Simulation summary

Task: estimate the MGGAC result for a film with its surfaces parallel to the (10-10) planes of NiRu<sub>2</sub>Sc<sub>3</sub>Sn<sub>3</sub> (about 13 Å thick (on the ordered crystal's own axes)).
Answer: work function 4.06 eV

Task: estimate the HSE06 result for the (111) surface of Mg3Ga (Pm-3m) (5.0 Å film).
Answer: work function 3.98 eV

Q: What does HSE06 give for a (11-20)-oriented surface of Sc<sub>2</sub>Y<sub>3</sub> (R-3m, no. 166) (5.1 Å film)?
A: The work function is 3.14 eV.

Q: What does SOGGA give for a (001)-oriented surface of In<sub>2</sub>Se (diindium selenide) (Cmcm, no. 63) (6.0 Å film)?
A: The work function is 3.40 eV.

Q: What does GGA-PBEsol give for a (10-10)-oriented surface of CrPPd (P-62m, no. 189) (16.4 Å film)?
A: The work function is 4.35 eV.

Task: estimate the HSE06 result for the (11-20) surface of BaSrAg2Zn2 (P-3m1) (6.9 Å film).
Answer: work function 2.90 eV

Task: estimate the LDA result for a film with its surfaces parallel to the (10-10) planes of CoGeSc (about 11 Å thick (on the ordered crystal's own axes)).
Answer: work function 3.51 eV

Q: What does GGA-PBEsol give for a film with its surfaces parallel to the (110) planes of In<sub>2</sub>Te (about 12 Å thick, with Ag for the outermost In) (remark: doubtful)?
A: The work function is 4.37 eV.

Task: estimate the rev-vdW-DF2 result for a (010) film of Nb2C (about 8 Å thick, with Zr for the outermost Nb).
Answer: work function 3.18 eV

Task: estimate the optB88-vdW result for a (110) film of ScAu (about 14 Å thick, with Mn for the outermost Sc).
Answer: work function 4.10 eV

Q: What does HSE06 give for a (010)-oriented surface of Mo<sub>3</sub>Nb<sub>2</sub>Ta (Cmmm, no. 65) (9.2 Å film)?
A: The work function is 4.70 eV.

Task: estimate the GGA-PBEsol result for a (11-20)-oriented surface of Cu<sub>2</sub>Ta (P6/mmm, no. 191) (6.3 Å film).
Answer: work function 5.06 eV